Simulation summary

| Formula | Symmetry | Case | Method | Remark | Calculated energy band gap [eV] |
|---|---|---|---|---|---|
| AsBGaN | P-6m2, no. 187 | - | rev-vdW-DF2 | doubtful: the gap is so narrow that the bands may be crossed or inverted | 0.13 |
| ordered Mg0.125Zn0.875O | P3m1, no. 156 | +3% biaxial strain in the (0001) plane, other dimensions held | DD-r2SCANH | - | 3.62 |
| SnSi3Ge6 | Cm | at 2 GPa | LDA | - | 0.19 |
| CN2RuTa2 | Pm, no. 6 | - | GGA-PBEsol | - | 0.00 |
| Br6Li2RbSb | R-3, no. 148 | -0.8% biaxial strain in the (0001) plane | vdW-DF-cx | - | 3.03 |
| V4Ni | C2/m | +1.5% biaxial strain in the (001) plane | r2SCAN+rVV10 | - | 0.00 |
| Bi2O4Sr | R-3m, no. 166 | +4.5% uniaxial strain along [11-20], other dimensions held | CAM-B3LYP | - | 5.77 |
| dicalcium nitride hydride | R-3m, no. 166 | - | LDA | - | 1.96 |